{"formula": "the reaction Rh(acac)(cod)* → Rh(cod)* + acac* on Rh(111) precovered with 5.1 O per nm²", "case": "1.57 nm² cell, acac: acetylacetonate, cod: 1,5-cyclooctadiene", "xc": "RPBE//rev-vdW-DF2", "remark": "DFT didn't follow the whole path; the reactant is unbound in this method, so this means little", "transition-state energy relative to the adsorbed reactant [eV]": 0.07}
{"formula": "(Al, H)-codoped Hf₀.₅Zr₀.₅O₂ in the antipolar Pbca structure (6.25% cation and 3.12% anion substitution, respectively)", "case": "zero stress, one Hf₁₅Zr₁₅Al₂O₆₂H₂ special quasirandom structure (SQS)", "xc": "HSE06 on r2SCAN+rVV10 geometries", "remark": "not checked against measurements", "calculated Eg (counting any defect levels) [eV]": 5.38}
{"formula": "amorphous In-Ga mixed oxide with a molar In-to-Ga ratio of 3:1", "case": "O atom (of those within 4 Å) whose 1s level changes most at an O vacancy (charge 0)", "xc": "r2SCAN meta-GGA", "remark": "such values missed their lab check; a learned potential made the glass; some sites may ionize in a larger cell; some sites aren't minima in HSE06; some sites include a lasting rearrangement of the glass", "average absolute ¹⁷O quadrupole coupling constant C_Q for the 3 sites where O is bonded to 3 In and 1 Ga [MHz]": 2.17, "average absolute quadrupolar coupling constant C_Q of O-17, 5 sites bonded to 4 In [MHz]": 2.13, "average absolute ¹⁷O quadrupole coupling constant C_Q for the 3 sites where O is bonded to 1 In and 2 Ga [MHz]": 4.81}
{"formula": "V at the coincidence-lattice interface between Cu(111) and Si-terminated 3C-SiC(111)", "case": "one solute per 0.72 nm² of interface, lattice-matched at 13:9 surface cells with a 13.9° twist, mismatch strain of -1.4% and -1.4% taken up by SiC", "xc": "DFT (PBEsol)", "remark": "the same calculation in r2SCAN missed its lab check; an idealized interface, with no sites tried inside the SiC; the conductor would break within itself first; includes a transfer of charge that parted faces wouldn't have", "free-surface minus interface segregation energy per solute atom (Rice-Wang, negative = embrittling), with the solute on the SiC fracture surface [eV]": 0.19}
{"formula": "w-aluminum nitride", "case": "germanium at the aluminum position next to sulfur at the nitrogen position, charge +1, spin 1/2, about Cs symmetry, nucleus: S with 3 Al at 2.23 to 2.27 Å and 1 Ge at 2.34 Å, part of the defect, 2.34 Å from the atom with the most spin", "xc": "r2SCAN on HSE06 geometries", "remark": "this charge is never the stable one; the isotropic part lacks core polarization", "isotropic ³³S hyperfine constant [MHz]": -1.98, "anisotropic ³³S hyperfine parameter b (A∥ = a + 2b) [MHz]": -0.51}
{"formula": "zinc-blende gallium(III) arsenide", "sg": "#216", "case": "arsenic self-interstitial, μ_tot(q = +1) = 0 μB, μ_tot(q = 0) = 1 μB, q = +1 in a metastable atomic configuration", "xc": "HSE06 hybrid DFT", "remark": "such values missed their lab check", "spectral width of the emission at T = 0 K (e⁻ capture, initial q = +1) [eV]": 0.12, "luminescence band width at 0 K for capture of a hole by the defect with charge 0 [eV]": 0.11}
{"formula": "amorphous Si₄₆N₃₂C₂₆H₂₈ (SiCN:H, [H] = 21 at.%)", "case": "reaction Si-H + HBr → Si-Br + H2 of one molecule with one Si-H bond, one bond (1.5 Å) selected as representative, nearest neighbors of the attacked Si: H 1.50 Å, C 1.82 Å, C 1.84 Å, C 1.88 Å, leaving H bonded to 1 Si", "xc": "transition-state theory on r2SCAN+rVV10", "remark": "not checked against measurements; the glass is a bond-switching model; other bonds change too; no tunnelling or back reaction", "log₁₀(k0/s⁻¹) at 25 °C, with the zero-point term absorbed into the prefactor k0": 13.8, "log₁₀(k0/s⁻¹) at 400 °C, with the zero-point term absorbed into the prefactor k0": 13.5, "log₁₀(k0/s⁻¹) at 900 °C, with the zero-point term absorbed into the prefactor k0": 13.4}
{"formula": "ZrCpCl3 adsorbed on Al-terminated D023-ZrAl3(110)", "xc": "r2SCAN+rVV10//rev-vdW-DF2", "remark": "the same calculation in rev-vdW-DF2 missed its lab check", "adsorption energy E_ads (negative = bound) [eV]": -1.73, "formation energy relative to Zr(s), CH₄(g), HCl(g) and H₂(g) [eV]": -0.97}
{"formula": "thermal ALD of ZrSi2 on Si-terminated ZrSi2(021) (axes c < a < b) from Zr(CH3)2Cp2, then SiHCl3, then H2", "case": "doses: 10 Pa for 2 s then 100 Pa for 10 s then 100 Pa for 10 s, with 5 s purges", "xc": "a mean-field microkinetic model on optB88-vdW//rev-vdW-DF2 (worse than guessing on published processes)", "remark": "this model missed its lab check; the model has no sink for the precursor's carbon, so any that stays limits growth; some by-products' volatility is assumed; saturation is unsure, as dense layers rebuild the surface; etching, with solid ZrC favoured; that may be false, as this functional puts deposition too far uphill", "net Si atom uptake per ALD cycle at 300 °C [atoms/nm²]": -0.46, "net Zr atom uptake per ALD cycle at 300 °C [atoms/nm²]": -0.23}
{"formula": "HfZrO4", "sg": "Pc", "case": "Y on Hf's site, polar orthorhombic phase, Hf and Zr in alternate (001) planes, charge +1, spin 1, about C1 symmetry, nucleus: O with 2 Zr at 2.11 to 2.16 Å, 1 O at 2.29 Å and 1 Y at 2.35 Å, 4.38 Å from the atom with the most spin", "xc": "DD-PBE0 on HSE06 geometries", "remark": "a lower, rearranged state exists; the defect's images may have set the spin's place", "isotropic ¹⁷O HFCC [MHz]": -25.4, "uniaxial hyperfine constant b of the oxygen-17 nucleus (A∥ = a + 2b) [MHz]": -41.7, "eQV_zz/h at the ¹⁷O nucleus [MHz]": -8.75, "Voronoi spin population of the atom [electrons]": 0.531}
{"formula": "amorphous InGaZnO_x (In/Ga/Zn molar ratio 2/1/1)", "case": "O atom (bonded to 1 In, 1 Ga and 1 Zn at 1.83 to 2.25 Å), sample 8, generated by quenching, no defect introduced", "xc": "r2SCAN meta-GGA", "remark": "such values missed their lab check; a learned potential made the glass", "¹⁷O C_Q [MHz]": 5.11, "asymmetry parameter η of the electric field gradient tensor": 0.71}
{"formula": "Sr-doped t-ZrO₂ (P42/nmc) with 3.12% cation substitution, 1.56% charge-compensating and 1.56% uncompensated O vacancies per O site", "case": "zero stress, one Zr₃₁SrO₆₂ special quasirandom structure (SQS)", "xc": "r2SCAN+rVV10", "effective coordination number around Sr": 6.9, "mean bond length around Sr [angstrom]": 2.450, "effective coordination number around Zr": 6.5, "mean bond length around Zr [angstrom]": 2.151, "effective coordination number around O": 3.3, "mean bond length around O [angstrom]": 2.154}
{"formula": "Co/Au(111) (single adatom, B step, triangular microfacet)", "xc": "RPBE", "remark": "the same calculation in r2SCAN+rVV10 missed its lab check on barriers", "upper-terrace surface diffusion activation energy, hop mechanism [eV]": 0.102, "hopping activation energy along the base of the step [eV]": 0.262, "step-down diffusion barrier via the hopping mechanism, relative to the upper-edge site [eV]": 0.407, "excess energy of the hop-down transition state over the terrace-hop transition state [eV]": 0.257, "downhill exchange barrier at the step, from the upper edge [eV]": 0.058, "ES barrier for descent by exchange, E_saddle(step) − E_saddle(terrace) [eV]": -0.092}
{"formula": "HfO₂/SiO₂/Si₀.₇₅Ge₀.₂₅(001) (channel strained to Si)", "case": "Ge atom (bonded to 3 Si at 2.40 to 2.48 Å; 2.0 Å from the defect's centre; 7.4 Å into the Si0.75Ge0.25 from the Si0.75Ge0.25/SiO2 interface at the channel's lower face) at a Si vacancy (charge -1; spin moment 1 μB; 7.3 Å into the Si0.75Ge0.25 from the Si0.75Ge0.25/SiO2 interface at the channel's upper face) in a stack", "xc": "HSE06 hybrid DFT", "remark": "one small model of the interface; the alloy is an ordered stand-in", "net charge on Ge from ground-state IAO population analysis [e]": -0.23}
{"formula": "corundum (aluminum oxide)", "case": "carbon at the aluminum position next to zirconium at the aluminum position, global-minimum configuration found for each charge state", "xc": "r2SCAN meta-GGA", "remark": "not checked against measurements", "lowest of the three principal elastic dipole components, charge +2, Fermi level pinned to the VBM (positive = lattice dilation) [eV]": 14.4, "P2 (principal elastic dipole components ordered P1 ≤ P2 ≤ P3, positive = expansive), q = +2, EF = E_VBM [eV]": 14.4, "P_max(q = +2, EF = E_VBM), largest eigenvalue of the elastic dipole tensor (positive = expansion) [eV]": 36.3}
{"formula": "Si(100)-(2×1):Cl with one Cl on each dimer atom", "case": "etch step (*Ge)2(*SiCl)SiCl + Cl(g) → (*Ge)(*SiCl)SiCl2 + *Ge• (Cl• breaking the Si-Ge back bond, from the Si side; Ge in place of two of the site's Si neighbours), surface unit cell of 1.18 nm²", "xc": "rev-vdW-DF2//r2SCAN+rVV10", "remark": "r2SCAN+rVV10 missed its lab check on barriers; semilocal DFT tends to lower or remove radicals' barriers; the saddle covers only part of the step; the saddle may be that of another motion; without the halogen atom's spin-orbit coupling", "transition-state energy relative to the separated reactants [eV]": -0.40}
{"formula": "La-doped polar orthorhombic HfO₂ (Pca2₁) with La on 6.25% of cation sites and charge-compensating vacancies on 1.56% of O sites", "case": "film orientation (001), +3% biaxial strain, single quasi-random Hf₃₀La₂O₆₃ supercell, lowest unconstrained path located for switching 32 formula units", "xc": "r2SCAN+rVV10", "remark": "not checked against measurements", "barrier height for polarization switching [meV per formula unit]": 46.7}
{"formula": "V_O + S near the interface of a-HfO₂ on a-SiO₂", "case": "within non-crystalline HfO₂, 1.2 Å from interface no. 1", "xc": "r2SCAN meta-GGA", "remark": "one site in one model; includes a wider rearrangement of the stack; not checked against measurements", "binding energy of S relative to a free S atom (positive if bound), charge state 0 before and after binding [eV]": 6.17, "binding energy of S relative to a free S atom (positive if bound), Fermi level at the CBM of amorphous HfO₂ [eV]": 6.17}
{"formula": "monoclinic ZrO2", "sg": "P21/c", "case": "C on O's site next to Ga on Zr's site, charge +3, on the O site with 3 Zr at 2.05 to 2.16 Å, atom: Ga with 1 C at 1.92 Å and 4 O at 1.92 to 2.00 Å, part of the defect", "xc": "HSE06 ΔSCF on r2SCAN geometries", "remark": "such values missed their lab check, which had only other elements", "Ga 2p binding energy minus that of gallium substituting for zirconium in charge state -1 [eV]": 0.59}
{"formula": "amorphous SiO2 with 2.1 OSiMe3 and 2.1 OH per nm²", "case": "C atom (in C11H20O2; bonded to 3 H and C; one of 6 alike) of reacted 2,2,6,6-tetramethyl-3,5-heptanedione (enol) (turned into C12H23O2 (with CH3 from the slab, on Si)), coverage 0.69 per nm²", "xc": "r2SCAN+rVV10", "remark": "one small patch, and a learned potential made the glass; the surface is metastable, as it has a lower form; other products may be lower", "C–H bond length [angstrom]": 1.09, "C-C bond distance [angstrom]": 1.54, "z − z(top heavy atom of the adsorbate-free surface) [angstrom]": 4.3}
{"formula": "Al₃Ru₂", "sg": "#139", "case": "vacancy-mediated migration of molybdenum, on the Ru sublattice, in a pair with one Ru vacancy", "xc": "optB86b-vdW on r2SCAN geometries", "remark": "not checked against measurements", "impurity–vacancy binding energy (positive if attractive) [eV]": 0.26}
{"formula": "amorphous In-Ga-Zn oxide (In:Ga:Zn = 3:1:2)", "case": "Zn atom (neighbours O at 2.02, 2.05, 2.06 and 2.06 Å; H at 1.74 Å; nearest metal In at 2.99 Å; 1.74 Å from the defect) at interstitial H (charge -1; as H on metal; nearest metals Zn at 1.7 Å, In at 1.8 Å, In at 2.8 Å, In at 2.8 Å and Ga at 3.4 Å)", "xc": "HSE06 on r2SCAN geometries", "remark": "such values missed their lab check; a learned potential made the glass; usually not the lowest form at this charge", "⁶⁷Zn NQCC (C_Q) [MHz]": 13.5, "asymmetry parameter η of the electric field gradient tensor": 0.79}
{"formula": "the gas-phase protolysis Ru(OH)Cl(CO)3 + H2O → Ru(OH)2(CO)3 + HCl", "xc": "collision-limit rate theory on PW6B95-D3(BJ)//ωB97X-D3(BJ)", "remark": "the same calculation in ωB97M-V missed its lab check on rates; no saddle was found, and the real rate may be far lower", "log10 of the upper-bound bimolecular rate constant in cm³/(molecule·s) at 100 °C (high-pressure limit)": -22.0, "log10 of the upper-bound bimolecular rate constant in cm³/(molecule·s) at 200 °C (high-pressure limit)": -19.3, "log10 of the upper-bound bimolecular rate constant in cm³/(molecule·s) at 300 °C (high-pressure limit)": -17.5, "log10 of the upper-bound bimolecular rate constant in cm³/(molecule·s) at 400 °C (high-pressure limit)": -16.2}
{"formula": "SiC", "sg": "F-43m", "case": "in shear on (001) along [110], other stresses relaxed", "xc": "r2SCAN meta-GGA", "interatomic distance of the most elongated Si-C neighbor pair at 17.5% applied shear strain [angstrom]": 2.019, "interatomic distance of the most elongated Si-C neighbor pair at 21% applied shear strain [angstrom]": 2.059, "interatomic distance of the most elongated Si-C neighbor pair at 24.5% applied shear strain [angstrom]": 2.111, "interatomic distance of the most elongated Si-C neighbor pair at 28% applied shear strain [angstrom]": 2.196, "interatomic distance of the most elongated Si-C neighbor pair at 28.5% applied shear strain [angstrom]": 2.208, "interatomic distance of the most elongated Si-C neighbor pair at 28.9% applied shear strain [angstrom]": 2.228}
{"formula": "S_O near the a-Al₂O₃/monolayer MoS₂ interface", "case": "3.6 Å from interface 1 in a-Al₂O₃, coordinated by 3 Al", "xc": "HSE06+D3(BJ)", "remark": "one site in one model", "total spin moment in charge state +2 [Bohr magnetons]": 0.00, "d_min of the S atom (bond to O, q = +2) [angstrom]": 1.794, "Q(S) from IAO analysis, charge state +2 [e]": 0.11}
{"formula": "amorphous InGaZnO4 of low density (5.24 g/cm³)", "case": "O atom (neighbours Ga at 1.88 Å (which has 4 O), Zn at 2.01 Å (4 O), Zn at 2.02 Å (4 O), Zn at 2.14 Å (4 O)), defect-free, quenched sample 8, 1 eV broadening, energy scale calibrated to ZnO's measured peak", "xc": "r2SCAN with half a core hole", "remark": "not checked against measurements; a learned potential made the glass", "O K-edge σ_abs at peak 1 of 2 [Mb]": 1.54, "O K-edge absorption cross section at the 2nd of 2 peaks [Mb]": 0.51}
{"formula": "amorphous InGaZnO_x (In/Ga/Zn molar ratio 1/1/4)", "case": "O atom (bonded to 1 In and 3 Zn; 3.26 Å from the defect) at an O vacancy holding one H (charge +1; as H on metal; the missing O was bonded to 1 Ga and 2 Zn; nearest metals Ga at 1.8 Å, Zn at 2.1 Å, Zn at 2.8 Å, Zn at 3.2 Å and Zn at 3.3 Å)", "xc": "HSE06 on r2SCAN geometries", "remark": "such values missed their lab check; a learned potential made the glass", "¹⁷O C_Q [MHz]": 3.95}
{"formula": "glassy In₂O₃", "case": "In atom (bonded to 5 O; 3.62 Å from the defect) at interstitial H (charge +1; as a hydroxyl; nearest metals In at 2.5 Å, In at 2.6 Å, In at 2.6 Å, In at 3.0 Å and In at 3.4 Å)", "xc": "LAK on r2SCAN geometries", "remark": "such values missed their lab check, which had only other elements; a learned potential made the glass", "C_Q(¹¹⁵In) [MHz]": 244}
{"formula": "Ru(101̄0) with 6.5×10¹⁴ Cl/cm² on its terrace", "case": "etch step *RuOCl + *Cl → RuOCl2(g) (the Ru is an adatom, and takes Cl from the terrace), surface unit cell of 0.92 nm²", "xc": "RPBE//r2SCAN+rVV10", "remark": "not checked against measurements; its electronic state is in doubt; r2SCAN+rVV10's magnetism here may be an artefact; the open-shell product is less sure", "reaction energy to the separated products [eV]": 2.71, "product desorption energy [eV]": 2.40, "E_des (from the most stable adsorbed form found) [eV]": 2.84}
{"formula": "Ta₄N₅", "sg": "#87", "case": "B trapped at a vacancy of Ta, B at a site neighboring 3 N", "xc": "RPBE on rescaled r2SCAN geometries", "remark": "not checked against measurements", "binding energy of interstitial boron to the vacancy excluding ZPE (positive for attraction) [eV]": 2.13, "zero-point-corrected vacancy binding energy E_bind of interstitial B (ZPE from r2SCAN, positive when binding is favorable) [eV]": 2.14}
{"formula": "a shorted capacitor of polar (Pca21) Hf0.5Zr0.5O2 (111) between Ir(111) electrodes", "case": "6 cation planes thick, ordered alloy, fcc Ir strained to fit the film, abrupt single-domain model, polarization counted from cubic fluorite, polarized from bottom to top, with one O vacancy just above cation plane 4 from the bottom (by its place in the cubic fluorite), on a site that is fourfold in the bulk, one per 45 Å², neutral cell, planes counted from the interface that the polarization points away from", "xc": "r2SCAN+rVV10", "remark": "not checked against measurements", "PDOS of cation plane 1 at the Fermi level [per eV per cation]": 0.057, "PDOS of cation plane 2 at the Fermi level [per eV per cation]": 0.0044, "PDOS of cation plane 3 at the Fermi level [per eV per cation]": 0.036, "PDOS of cation plane 4 at the Fermi level [per eV per cation]": 0.41, "PDOS of cation plane 5 at the Fermi level [per eV per cation]": 0.15, "PDOS of cation plane 6 at the Fermi level [per eV per cation]": 0.084}
{"formula": "polar orthorhombic ZrO₂ with Sn substituting for 6.25% of the cations", "case": "(001) film, in-plane biaxial strain -2%, a single quasi-random Zr₃₀Sn₂O₆₄ configuration", "xc": "r2SCAN+rVV10", "volume per cation [Å3]": 32.98, "d_polar, anion average, referenced to fluorite sites [angstrom]": 0.301, "average biaxial film stress σf (compressive negative) [GPa]": -9.6}